| Crystal | Symmetry | System | Method | Remark | Result |
|---|---|---|---|---|---|
| an O vacancy near the interface of amorphous HfO2 on amorphous InGaZnO4 | - | 0.1 Å into the amorphous InGaZnO4 from interface 2, total charge +2, reaction: H in the O vacancy + H on a nearby anion → the vacancy + H2 | r2SCAN + transition-state theory with a kT/h prefactor | one path at one site in one model; the reactants have a lower arrangement; not checked against measurements | log10 of the zero-point-corrected forward rate per second (at 125 °C) 5.6; log10 of the zero-point-corrected forward rate per second (at 400 °C) 8.8 |
| the gas-phase dissociation RuBr(CO)2 → Ru(CO)2 + Br | - | - | r2SCAN-D4//ωB97X-D3(BJ) | not checked against measurements | bond dissociation energy at 0 K 3.60 eV |
| Mn-doped, O-deficient tetragonal Hf$_{0.5}$Zr$_{0.5}$O$_2$ (P42/nmc) with Mn on 9.38% of cation sites and compensating vacancies on 4.69% of O sites | - | fully relaxed, single Zr$_{15}$Hf$_{14}$Mn$_3$O$_{61}$ SQS | LDA | not checked against measurements; the tetragonal cell is distorted, and is tetragonal only on average | mean optical permittivity 5.40 |
| LiPd | P$\bar{6}$m2 | - | r2SCAN + Boltzmann transport | this method missed its lab check | phonon-limited resistivity at 673 K (along a) 5.43 μΩ cm; phonon-limited resistivity at 673 K (along c) 22.8 μΩ cm; phonon-limited resistivity at 673 K (averaged over directions) 7.28 μΩ cm |